| Crystal | System | Theory | Remark | Result |
|---|---|---|---|---|
| Pb_Ga point defect in suspended monolayer GaS | - | HSE06 | such sites, shapes and spins missed their lab check | total spin magnetisation (q = +1) 0.0 μB; minimum Pb–S distance for defect charge +1 2.57 Å; q$_{Bader}$(Pb), charge state +1 0.83 e; total spin magnetisation (q = 0) 1 μB; minimum Pb–S distance for defect charge 0 2.63 Å; q$_{Bader}$(Pb), charge state 0 0.80 e |
| V_Ga near the HfO$_2$/(0001)-oriented GaN interface | 1.6 Å into the GaN from interface 2, the N face, (000-1), of GaN against HfO2, at a site bonded to 4 N | HSE06 | one site in one model | total spin magnetic moment (q = +3) 0.00 μB; shortest distance between N atoms on opposite sides of the vacancy, charge state +3 1.10 Å |
| O dangling bond (backed by three Hf) with Cl in place of the O near the interface of amorphous HfO2 on monolayer WS2 | 1.9 Å into the amorphous HfO2 from interface 1 | HSE06+D3(BJ) | one site in one model | total spin magnetic moment (q = 0) 0.00 μB; d$_{min}$ of the Cl atom (bond to Hf, q = 0) 2.670 Å; IAO partial charge on Cl (charge state 0) -0.36 e |
| a Ga vacancy near the interface of SiO2 on the polar faces of Al0.25Ga0.75N | 3.9 Å into the Al0.25Ga0.75N from interface 2, the N face, (000-1), of Al0.25Ga0.75N against SiO2, at a site bonded to 4 N | HSE06 | one site in one model; the defect moves or rebonds away from this site | total spin magnetic moment (q = +2) 1 μB; shortest distance between N atoms on opposite sides of the vacancy, charge state +2 1.41 Å; maximum Hirshfeld spin moment on a single atom (N), charge state +2 0.58 μB |
| O vacancy with added NH near the interface of Al2O3 on GaN(0001) | 0.8 Å into the amorphous Al2O3 from interface 1, the Ga face, (0001), of GaN against Al2O3 | HSE06 | one site in one model | total spin magnetic moment (q = +1) 1 μB; maximum Hirshfeld spin moment on a single atom (N), charge state +1 0.69 μB |
| O-vacancy–N complex near the interface of non-crystalline Al$_2$O$_3$ on ZnO(11$\bar{2}$0) | 0.5 Å into the amorphous Al2O3 from interface 1 | HSE06 | one site in one model | total spin magnetic moment (q = -1) 0.00 μB; d$_{min}$ of the N atom (bond to Al, q = -1) 1.827 Å; IAO partial charge on N (charge state -1) -1.28 e |
| interstitial O near the interface of SiO2 on Si0.75Ge0.25(110) strained to Si | 1.8 Å into the Si0.75Ge0.25 from interface 1, bonded to 2 Si at charge 0, bonded to 2 Si at charge -2 | HSE06 | one site in one model | total spin magnetic moment (q = -1) 1 μB; d$_{min}$ of the O atom (bond to Si, q = -1) 1.607 Å; IAO partial charge on O (charge state -1) -0.93 e; maximum Hirshfeld spin moment on a single atom (Si), charge state -1 0.48 μB |
| Al$_2$O$_3$/In$_{0.5}$Ga$_{0.5}$As(110) with Ga_As near the interface | 9.1 Å into the In0.5Ga0.5As from interface 2, the lower (110) face of In0.5Ga0.5As against Al2O3, at a site bonded to 2 Ga + 2 In | HSE06 | one site in one model | total spin magnetic moment (q = -1) 1 μB; nearest-neighbour distance of the Ga atom (Ga–Ga), q = -1 2.402 Å; IAO partial charge on Ga (charge state -1) -0.33 e; maximum Hirshfeld spin moment on a single atom (Ga), charge state -1 0.23 μB |
| interstitial hydrogen near the interface between amorphous Al$_2$O$_3$ and the underlying amorphous SiO$_2$ | 0.7 Å into the amorphous SiO2 from interface 1, bonded to 1 O at charge +1, bonded to 2 Al at charge -1 | HSE06 | one site in one model; its depth differs with its charge | total spin magnetic moment (q = -1) 0.00 μB; d$_{min}$ of the H atom (bond to Al, q = -1) 1.751 Å; IAO partial charge on H (charge state -1) -0.29 e |
| B-on-Si substitutional center near the interface of SiO$_2$ with the polar basal planes of 4H-SiC | 1.5 Å into the 4H-SiC from interface 2, the C face, (000-1), of 4H-SiC against SiO2, at a site bonded to 4 C | HSE06 | one site in one model | total spin magnetic moment (q = +1) 0.00 μB; d$_{min}$ of the B atom (bond to C, q = +1) 1.616 Å; IAO partial charge on B (charge state +1) 0.18 e |
| interstitial oxygen near the interface of a HfO$_2$/SiO$_2$ stack on Si$_{0.5}$Ge$_{0.5}$(001) strained to the Si lattice | 0.8 Å into the amorphous SiO2 from interface 1, the upper (001) face of Si0.5Ge0.5 against SiO2, bonded to 2 Si at charge 0, bonded to 2 Si at charge -2 | HSE06 | one site in one model; its rebonding leaves an atom further out short of a bond | total spin magnetic moment (q = 0) 0.00 μB; d$_{min}$ of the O atom (bond to Si, q = 0) 1.638 Å; IAO partial charge on O (charge state 0) -0.92 e |
| missing Ge atom close to the HfO$_2$/Ge(001) heterointerface | 4.7 Å into the Ge from interface 1, the upper (001) face of Ge against HfO2, at a site bonded to 4 Ge | HSE06 | one site in one model | total spin magnetic moment (q = -1) 1 μB; shortest distance between Ge atoms on opposite sides of the vacancy, charge state -1 3.07 Å; maximum Hirshfeld spin moment on a single atom (Ge), charge state -1 0.19 μB |
| missing germanium atom near the interface of pseudomorphic Si$_{0.5}$Ge$_{0.5}$ on Si(001) | 7.7 Å into the Si0.5Ge0.5 from interface 1, at a site bonded to 3 Ge + 1 Si | HSE06 | one site in one model | total spin magnetic moment (q = +1) 1 μB; shortest distance between Ge atoms on opposite sides of the vacancy, charge state +1 2.92 Å; maximum Hirshfeld spin moment on a single atom (Ge), charge state +1 0.31 μB |
| one H atom on free-standing monolayer h-BN with a 21.8° tilt grain boundary of pentagons and heptagons containing B–B bonds | the relaxed defect's two sides differ, and one is called the upper, at the transition state for passing through | r2SCAN+rVV10 | - | total spin magnetic moment 1 μB |
| O vacancy with added H near the amorphous ZrO$_2$/amorphous Al$_2$O$_3$ interface | 1.8 Å into the amorphous ZrO2 from interface 1 | HSE06 | one site in one model | total spin magnetic moment (q = +1) 0.00 μB; d$_{min}$ of the H atom (bond to Zr, q = +1) 1.992 Å; IAO partial charge on H (charge state +1) -0.32 e |
| V_N + 2H defect close to the Si$_3$N$_4$/Si(001) interface | 0.3 Å into the amorphous Si3N4 from interface 1 | HSE06 | one site in one model; the passivant doesn't stay bonded at the defect | total spin magnetic moment (q = 0) 1 μB; maximum Hirshfeld spin moment on a single atom (Si), charge state 0 0.38 μB |
| Se (one atom) on suspended Stone-Wales-defective graphene | where it lands | rev-vdW-DF2 on r2SCAN+rVV10 geometries | bonds of the sheet break open; new bonds form within the sheet; the atom heals the defect | total spin magnetic moment 1.99 μB |
| F on Se's site in free-standing monolayer WSe2 (2H) under 2% biaxial compression | - | HSE06 | such sites, shapes and spins missed their lab check | total spin magnetisation (q = -1) 0.0 μB; minimum F–W distance for defect charge -1 2.21 Å; q$_{Bader}$(F), charge state -1 -0.76 e |
| one C atom on free-standing pristine monolayer h-BN | where it lands | HSE06-D3(BJ) on r2SCAN+rVV10 geometries | - | total spin magnetic moment 2 μB; calculated Γ-point band gap (72-atom sheet supercell) 3.54 eV |
| substitutional silicon (Si_Hf) near the interface in an amorphous HfO$_2$-on-In$_3$GaZn$_2$O$_8$ stack, both layers amorphous | 2.5 Å into the amorphous HfO2 from interface 1, at a site bonded to 8 O | HSE06 | one site in one model | total spin magnetic moment (q = 0) 0.00 μB; d$_{min}$ of the Si atom (bond to O, q = 0) 1.616 Å; IAO partial charge on Si (charge state 0) 1.66 e |
| missing Ge atom close to the Al$_2$O$_3$/Ge(001) heterointerface | 0.6 Å into the Ge from interface 1, the upper (001) face of Ge against Al2O3, at a site bonded to 2 Ge + 2 O | HSE06 | one site in one model; the defect moves or rebonds away from this site; its rebonding leaves an atom further out short of a bond | total spin magnetic moment (q = -4) 0.00 μB; shortest O-Ge distance across the vacancy in charge state -4 1.76 Å |
| F-decorated V_N near the interface of h-BN on 1L MoS$_2$ | 1.8 Å into the h-BN from interface 1 | HSE06+D3(BJ) | one site in one model; its depth differs with its charge | total spin magnetic moment (q = 0) 0.00 μB; d$_{min}$ of the F atom (bond to B, q = 0) 1.348 Å; IAO partial charge on F (charge state 0) -0.34 e |
| arsenic vacancy (V_As) in the vicinity of the HfO$_2$/GaAs(110) interface | 7.1 Å into the GaAs from interface 1, the upper (110) face of GaAs against HfO2, at a site bonded to 4 Ga | HSE06 | one site in one model | total spin magnetic moment (q = +2) 1 μB; shortest distance between Ga atoms on opposite sides of the vacancy, charge state +2 4.34 Å; maximum Hirshfeld spin moment on a single atom (Ga), charge state +2 0.18 μB |
| interstitial H near the interface of pseudomorphic Ge on Si(001) | 5.8 Å into the Ge from interface 1, bonded to 2 Ge at charge +1, bonded to 1 Ge at charge -1 | HSE06 | one site in one model; a charge may be bound only by the small cell | total spin magnetic moment (q = 0) 1 μB; d$_{min}$ of the H atom (bond to Ge, q = 0) 1.652 Å; IAO partial charge on H (charge state 0) -0.08 e; maximum Hirshfeld spin moment on a single atom (Ge), charge state 0 0.12 μB |
| an extra Y atom in hydrogenated amorphous silicon, with 10% H | charge 0, mean over cells' lowest sites | r2SCAN | a learned potential made the glass; charge or spin leaves the guest in some cells | total magnetic moment 1 μB |
| substitutional nitrogen (N_O) near the interface in an amorphous Al$_2$O$_3$-on-InGaZnO$_4$ stack, both layers amorphous | 0.6 Å into the amorphous InGaZnO4 from interface 2, at a site bonded to 1 Al + 1 Ga + 1 In | HSE06 | one site in one model; its depth differs with its charge | total spin magnetic moment (q = +4) 1 μB; d$_{min}$ of the N atom (bond to O, q = +4) 1.301 Å; IAO partial charge on N (charge state +4) 0.11 e; maximum Hirshfeld spin moment on a single atom (N), charge state +4 0.56 μB |
| P_Si–H complex near the Si(001)/Si$_4$O$_5$N$_2$ interface | 3.5 Å into the Si from interface 1 | HSE06 | one site in one model | total spin magnetic moment (q = +1) 1 μB; maximum Hirshfeld spin moment on a single atom (P), charge state +1 0.38 μB |
| Ga dangling bond (backed by two As and one O) with added NH2 near the interface of Al2O3 on Ga-terminated GaAs(001) | 0.7 Å into the GaAs from interface 1, the upper cation-terminated (001) face of GaAs against Al2O3 | HSE06 | one site in one model; the passivant also bonds to other atoms | total spin magnetic moment (q = 0) 0.00 μB |
| C substituting for O, with H added, near the a-HfO$_2$/a-InGa$_3$Zn$_2$O$_8$ interface | 0.1 Å into the amorphous HfO2 from interface 1 | HSE06 | one site in one model; the passivant doesn't stay bonded at the defect | total spin magnetic moment (q = +7) 0.00 μB |
| interstitial carbon near the interface between amorphous HfO$_2$ and the underlying amorphous InGaZn$_4$O$_7$ | 1.7 Å into the amorphous InGaZn4O7 from interface 2, bonded to 3 O at charge +4, bonded to 2 O + 1 Zn at charge +2 | HSE06 | one site in one model | total spin magnetic moment (q = +4) 0.00 μB; d$_{min}$ of the C atom (bond to O, q = +4) 1.263 Å; IAO partial charge on C (charge state +4) 0.74 e |
| an O vacancy with added S near the interface of amorphous SiO2 on amorphous InGaZnO4 | 5.6 Å into the amorphous SiO2 from interface 1 | HSE06 | one site in one model | total spin magnetic moment (q = +1) 1 μB; d$_{min}$ of the S atom (bond to Si, q = +1) 2.084 Å; IAO partial charge on S (charge state +1) -0.17 e; maximum Hirshfeld spin moment on a single atom (S), charge state +1 0.83 μB |
| V_Ga near the Al$_2$SiO$_5$/(0001)-oriented GaN interface | 3.5 Å into the GaN from interface 1, the Ga face, (0001), of GaN against Al2SiO5, at a site bonded to 4 N | HSE06 | one site in one model; the defect moves or rebonds away from this site | total spin magnetic moment (q = +4) 1 μB; shortest distance between N atoms on opposite sides of the vacancy, charge state +4 1.42 Å; maximum Hirshfeld spin moment on a single atom (N), charge state +4 0.44 μB |